Simulation summary

We ran HSE06 on TiC(111)/4H-SiC(0001) interface with interstitial hydrogen (impurity sheet density 3.05×10¹⁴ cm⁻²) (remark: a nearly equal site gives another shift; a lone dopant may differ; an idealized interface; the same calculation in r2SCAN failed its lab check on Si and Ge) and found that its electron Schottky barrier height shift, doped minus undoped is -0.07 eV.